{"formula": "IrRh2Ni2Al5", "sg": "R3m", "xc": "LDA", "formation energy [eV per atom]": -0.89}
{"formula": "In3PAs2", "sg": "Pm", "xc": "PET-OMat-S (machine-learned potential)", "formation energy [eV per atom]": -0.23}
{"formula": "W2SeTe3", "sg": "P2_1/m", "case": "sheet, 1 layer", "xc": "rev-vdW-DF2", "formation energy [eV per atom]": -0.08}
{"formula": "Sc6AsP2Sb3", "sg": "C2/m", "xc": "optB88-vdW", "remark": "doubtful: it includes the strain energy of another functional's geometry", "formation energy [eV per atom]": -1.25}
{"formula": "Pb8Cd2Te3SSe6", "sg": "Pm", "xc": "r2SCAN", "remark": "doubtful: it includes the strain energy of another functional's geometry", "formation energy [eV per atom]": -0.59}
{"formula": "NaAlP2Se6", "sg": "C2", "xc": "rVV10", "formation energy [eV per atom]": -0.46}
{"formula": "PtNiS4", "sg": "P2/m", "case": "sheet, 1 layer", "xc": "rMS-RPBEl", "remark": "doubtful: it includes the strain energy of another functional's geometry", "formation energy [eV per atom]": -0.22}
{"formula": "CaTiN2", "sg": "Pmmn", "xc": "LDA", "remark": "doubtful: it includes the strain energy of another functional's geometry", "formation energy [eV per atom]": -1.76}
{"formula": "Au2Cu8Ge", "sg": "C2/m", "xc": "MS-B86bl", "remark": "doubtful: it includes the strain energy of another functional's geometry", "formation energy [eV per atom]": 0.01}
{"formula": "In2Ag12AlGa", "sg": "I4/mmm", "xc": "AM05", "remark": "doubtful: it includes the strain energy of another functional's geometry", "formation energy [eV per atom]": -0.05}
{"formula": "Be2SnSiAs4", "sg": "I-4", "xc": "LDA", "remark": "doubtful: it includes the strain energy of another functional's geometry", "formation energy [eV per atom]": -0.18}
{"formula": "Ni5SiSe2", "sg": "I4/mmm", "case": "sheet, 1 layer", "xc": "r2SCAN", "remark": "doubtful: it includes the strain energy of another functional's geometry", "formation energy [eV per atom]": -0.40}
{"formula": "Pd2CuAl", "sg": "I4/mmm", "xc": "PET-MAD-S 1.6 (machine-learned potential)", "formation energy [eV per atom]": -0.64}
{"formula": "LaNiCuGa", "sg": "R3m", "xc": "r²SCAN+rVV10", "formation energy [eV per atom]": -0.42}
{"formula": "Ba2Zn3In4Sn", "sg": "P-4m2", "xc": "rMS-RPBEl", "remark": "doubtful: it includes the strain energy of another functional's geometry", "formation energy [eV per atom]": -0.36}
{"formula": "K2SBr6", "sg": "Fm-3m", "xc": "MS0", "formation energy [eV per atom]": -0.88}